Calculations on GaN (P63mc) with Zr on 2.78% of the Ga sites (1.2×10²¹ cm⁻³) (periodic array of neutral dopants, at the undoped r2SCAN lattice, no spin-orbit coupling) with LAK on r2SCAN geometries (remark: not checked against measurements) yield a Fermi level position with respect to the conduction band edge (EF − Ec) of 1.255 eV.